DFT results

Formula	System	Theory	Remark	ΔBE(Ga 2p) relative to the Ga mean in the defect-free film [eV]
amorphous InGaZnO4	Ga atom (with a share of the trapped electrons; neighbours O at 1.88, 1.91 and 2.15 Å; nearest metal Zn at 2.43 Å; 2.56 Å from the defect) at interstitial H (charge -1; as a hydroxyl; nearest metals In at 2.5 Å, Ga at 2.6 Å, Ga at 2.7 Å, In at 2.8 Å and Ga at 2.9 Å)	r²SCAN ΔSCF	not checked against measurements; a learned potential made the glass; metals trap two of the electrons, and in HSE06 such forms are almost never as stable as charge +1; without the cell's charged background, about 0.2 eV higher per unit of positive charge	-0.14